First-principles data

N12 predicts that the (010) surface of SrZn2F6 (space group C2/m) (6.0 Å film) has an ionization potential (IP) of 7.41 eV.